First-principles data

Formula; Symmetry; System; Method; Result
Ba5Hf4S13; I4/mmm; -; r2SCAN; "unit cell dimension a 4.988 Å; lattice constant c 45.58 Å"
CaLaPd4Ge2; P-6m2; -; PET-OMat-S (machine-learned potential); bulk modulus B 71 GPa
In2PAs(100) surface; Pmn21; 10.6 Å thick layer; HSE06; calculated band gap E_g 1.53 eV
NbIr(100) surface; Pmma; 13.7 Å thick layer; r2SCAN; work function Φ 4.24 eV
Cd2Hg4SeS5; P1; -; PBEsol; calculated band gap E_g 0.00 eV
MgSnSi2O6; C2/c; neutral Mg on the Sn site, 60-site supercell; HSE06; "average outward relaxation of the first-neighbor shell around the defect -0.115 Å; maximum host-atom displacement 0.367 Å"
MgZr3Rh4(11-20) surface; R-3m; 6.8 Å thick layer; HSE03; average DOS within approximately ±0.2 eV of the Fermi level 0.577 states/eV per atom
LiZnBO3; P-1; Ga substitutional on B (site 2 of 2), substitution level 1/8; r2SCAN; substitution energy E_sub 2.78 eV